Calculated properties

Crystal  Symmetry  System  Functional  Remark  Result
α-quartz germania  P3_121  Ti on the Ge site, charge +1, spin 1/2, about C1 symmetry, nucleus: Ti with 4 O at 1.76 to 1.99 Å, part of the defect, 1.99 Å from the atom with the most spin  DD-PBE0 on HSE06 geometries  not checked against measurements; a lower, rearranged state exists  quadrupole coupling constant eQV_zz/h for titanium-47 61.1 MHz
rutile (titania)  -  Pd on the Ti site, charge +2, spin 1, about Cs symmetry, nucleus: Ti with 6 O at 1.81 to 2.14 Å, 2.14 Å from the atom with the most spin  HSE06  not checked against measurements; a lower, rearranged state exists  quadrupole coupling constant eQV_zz/h for titanium-47 20.4 MHz; η_EFG 0.58
hafnon (hafnium orthosilicate)  -  Ti on the Hf site neighboring an O-site vacancy, charge +1, spin 1/2, about Cs symmetry, nucleus: Ti with 7 O at 2.02 to 2.50 Å, part of the defect and with the most spin  r2SCAN on HSE06 geometries  not checked against measurements  quadrupole coupling constant eQV_zz/h for titanium-47 -33.3 MHz
4H-SiC  P63mc  N on C's site next to Ti on Si's site, 4H polytype, charge 0, spin 1/2, on the hexagonal site of C and the quasi-cubic site of Si, about Cs symmetry, nucleus: Ti with 3 C at 2.01 to 2.13 Å and 1 N at 2.11 Å, part of the defect and with the most spin  DD-PBE0 on HSE06 geometries  not checked against measurements  quadrupole coupling constant eQV_zz/h for titanium-47 -28.6 MHz
magnesia  Fm-3m  Ti on the Mg site neighboring a Mg-site vacancy, charge -2, spin 1, about C2v symmetry, nucleus: Ti with 6 O at 2.09 to 2.21 Å, part of the defect and with the most spin  HSE06  not checked against measurements  quadrupole coupling constant eQV_zz/h for titanium-47 -36.1 MHz; η_EFG 0.47
baddeleyite (zirconium dioxide)  -  Ti on the Zr site, charge -1, spin 1/2, about C1 symmetry, nucleus: Ti with 7 O at 2.03 to 2.34 Å, part of the defect and with the most spin  r2SCAN on HSE06 geometries  not checked against measurements  quadrupole coupling constant eQV_zz/h for titanium-47 59.2 MHz
wurtzite AlN  P63mc  Ge on Al's site next to Ti on Al's site, charge +1, spin 1/2, about Cs symmetry, nucleus: Ti with 4 N at 1.95 to 2.11 Å, part of the defect and with the most spin  r2SCAN on HSE06 geometries  not checked against measurements  quadrupole coupling constant eQV_zz/h for titanium-47 -32.1 MHz
baddeleyite-type hafnia  -  S on the O site neighboring Ti on the Hf site, charge +1, spin 1/2, on the O site with 3 Hf at a mean 2.08 Å, about C1 symmetry, nucleus: Ti with 6 O at 1.87 to 2.45 Å and 1 S at 2.32 Å, part of the defect, 2.32 Å from the atom with the most spin  r2SCAN on HSE06 geometries  not checked against measurements; this charge is never the stable one  quadrupole coupling constant eQV_zz/h for titanium-47 -36.9 MHz
tetragonal STO  I4/mcm  Re on the Ti site, charge +2, spin 1/2, about C1 symmetry, nucleus: Ti with 6 O at 1.89 to 2.01 Å, 3.95 Å from the atom with the most spin  r2SCAN on HSE06 geometries  not checked against measurements; some of the distortion may be the host's own  quadrupole coupling constant eQV_zz/h for titanium-47 9.19 MHz
β-Si3N4  P63/m  P on Si's site next to Ti on Si's site, charge -2, spin 1/2, about C1 symmetry, nucleus: Ti with 4 N at 1.93 to 1.99 Å, part of the defect and with the most spin  PBEsol on HSE06 geometries  not checked against measurements  quadrupole coupling constant eQV_zz/h for titanium-47 -58.1 MHz
zinc-blende GaAs  F-43m  Ti on Ga's site, charge 0, spin 1/2, about D2d symmetry, nucleus: Ti with 4 As at 2.51 to 2.52 Å, part of the defect and with the most spin  DD-PBE0 on HSE06 geometries  not checked against measurements  quadrupole coupling constant eQV_zz/h for titanium-47 33.7 MHz
beta-gallium(III) oxide  -  Ti on the Ga site neighboring the H interstitial, charge +1, spin 1/2, on the Ga site with 6 O at a mean 2.00 Å, about C1 symmetry, nucleus: Ti with 6 O at 1.95 to 2.21 Å, part of the defect and with the most spin  DD-PBE0 on HSE06 geometries  not checked against measurements  quadrupole coupling constant eQV_zz/h for titanium-47 -32.7 MHz